{"compound": "KGaGeSe2S2", "space_group": "C2, #5", "method": "DFT-PBEsol", "directionally averaged hole effective mass (harmonic mean) [m0]": 1.587, "modulus of rigidity (Hill average) [GPa]": 11.25, "polycrystalline Young's modulus (Hill) [GPa]": 28.44, "maximum zone-centre phonon frequency ω_max of the modelled cell [cm^-1]": 374.0, "energy of mixing ΔE_mix (reference states: KGaGeS4 and KGaGeSe4, both in space group I-4) [meV/atom]": 2.572, "Voigt-Reuss-Hill Poisson ratio ν_VRH": 0.264}
{"compound": "Heusler MgPd2Sb", "method": "DFT-PBEsol", "formation energy from the elements [eV atom⁻¹]": -0.61}
{"compound": "LuCuS2", "space_group": "P-421m, #113", "method": "DFT-HSE06", "calculated band-gap energy [eV]": 2.22}
{"compound": "Nb2Ta3", "space_group": "C2/m, #12", "method": "DFT-PBEsol", "lowest zone-centre optic mode frequency (negative when imaginary) [cm^-1]": 75.64}